Simulation summary

When a Br atom (bonded to Si of the surface; one of 2 alike) of reacted Br2 (split into 2 × Br (on Si)) on Si(111), with one H on each top Si atom (coverage 0.87 per nm²) is calculated with r2SCAN on r2SCAN+rVV10 geometries (remark: other products may be lower), the Bader atomic charge q(Br) in the electronic ground state is -0.67 e, the q_Bader(Br) with the core hole (hole charge included) is 0.03 e and the extra electrons in the adsorbate's Bader volumes with the core hole relative to the ground state (overestimate of charge transfer) is 0.29.
When a C atom (bonded to 2 H, C and Zn) of intact adsorbed ZnEt2 on bare m-HfO2(001) surface (coverage 0.95 per nm²) is calculated with PBEsol ΔSCF on r2SCAN+rVV10 geometries (remark: its lab check passed, but had no case like this; the surface is metastable, as it has a lower form), the C 1s core ionization energy (relative to the vacuum level of the surface with no adsorbate, calibrated using one experimental peak) is 289.29 eV.
We ran r2SCAN+rVV10 on the WSi2(110)/wz-Al0.86B0.14N(0001)/WSi2(110) stack in short circuit (8 cation planes thick, ordered alloy with zigzag chains of the rarer cation, tetragonal WSi2 strained to fit the film, single domain, at the interface that the polarization points toward) (remark: not checked against measurements; an interface reacted) and found that its vertical distance between the outermost film cations and the electrode's surface plane is 2.49 Å, its vertical buckling in the electrode's terminating layer at the interface is 0.18 Å, its areal charge density σ of the nearer electrode half from Bader analysis is -5.14 e/nm², its mean Bader charge on the outermost nitrogen atoms of the film is -2.35 e and its greatest out-of-plane protrusion of the film's N atoms past its interfacial cation layer is -0.03 Å.
We ran PBEsol on r2SCAN geometries on substitutional Ag on the Ni site (AgNi) in Ni2Al3 [P-3m1] (rich limits set by the pure elements or spontaneous vacancies, ignoring other compounds) (remark: not checked against measurements) and found that its Ag impurity formation energy in the Ni-rich limit, referenced to bulk Ag is 1.60 eV and its Ag impurity formation energy in the Al-rich limit, referenced to bulk Ag is 0.04 eV.